First-principles data

crystal & space group & theory & result \\
\hline
SnGe3O6 & R3, #146 & r²SCAN & binding energy of a hydrogen-like acceptor 143.9 meV; orbital radius of a hydrogen-like acceptor 5.5 Å; binding energy of a hydrogen-like donor 254.2 meV; orbital radius of a hydrogen-like donor 3.2 Å; static permittivity that screens a point charge 9.2 \\
In2SeS & Pmn21 & r2SCAN+rVV10 & binding energy of a hydrogen-like acceptor 24.6 meV; orbital radius of a hydrogen-like acceptor 17.7 Å; binding energy of a hydrogen-like donor 16.8 meV; orbital radius of a hydrogen-like donor 25.8 Å; static permittivity that screens a point charge 16.3 \\
HgBeTe2 & I-42d, #122 & r2SCAN+rVV10 & binding energy of a hydrogen-like acceptor 25.6 meV; orbital radius of a hydrogen-like acceptor 19.1 Å; static permittivity that screens a point charge 14.6 \\
CsLa3In2Se6 & P-1, #2 & r²SCAN & binding energy of a hydrogen-like acceptor 106.0 meV; orbital radius of a hydrogen-like acceptor 5.4 Å; static permittivity that screens a point charge 13.4 \\